Computed values

PBEsol gives Au2 Ba1 Ca1 (110) (space group P4/mmm, tetragonal) (5.3 Å slab) a work function φ of 2.42 eV.
PBEsol predicts that a (101) slab of Ag4 Ru1 Y5 (approximately 10 Å thick, indexed in the ordered unit cell, with Cu on the outermost Ag sites) has a work function φ of 3.50 eV.
mBEEF gives Mo2 Nb1 (10-10) (space group P-3m1, trigonal) (15.5 Å slab) a work function φ of 3.87 eV.
AM05 gives Mg4 Rh1 Sc5 (110) (space group P4/mmm, tetragonal) (9.2 Å slab) a work function φ of 2.84 eV.
r2SCAN gives Ge1 Rh5 Sc6 (001) (space group Immm, orthorhombic) (6.8 Å slab) a work function φ of 3.93 eV.
SCAN+rVV10 gives Ba4 Ga1 (001) (space group I4/m, tetragonal) (12.5 Å slab) a work function φ of 2.52 eV.
HSE06 predicts that the (110) surface of RuPt5Pd4 (space group P4/mmm) (3.9 Å film) has a work function φ of 5.42 eV.
PBEsol predicts that Ga1 N1 Ti2 (11-20) (space group R3m, rhombohedral) (7.4 Å slab) has a work function φ of 3.30 eV.
HSEsol predicts that B4 Re1 U1 (010) (space group Cmmm, orthorhombic) (13.9 Å slab) has a work function φ of 3.18 eV.
PBEsol predicts that the (100) surface of SrIr2In2 (space group I4/mmm) (4.5 Å film) has a work function φ of 3.79 eV.
HSE06 predicts that the (10-10) surface of Zn2Al7 (space group P-31m) (8.5 Å film) has a work function φ of 3.79 eV.
r2SCAN+SOC predicts that Al2 C2 Ti3 W1 (11-20) (space group P3m1, trigonal) (7.5 Å slab) has a work function φ of 3.44 eV.